{"formula": "tetragonal barium titanium oxide", "sg": "P4mm", "case": "Cr on the Ba site (Cr(Ba))", "xc": "HSE06 hybrid DFT", "remark": "the perfect host is probably unstable at 0 K; less sure for a partly filled d or f shell; the host's gap is unsure; this method missed its lab check", "ε(3+/1+) − E_v [eV]": 1.32, "E_c − ε(3+/1+) [eV]": 2.04, "ε(1+/0) − E_v [eV]": 2.22, "E_c − ε(1+/0) [eV]": 1.14}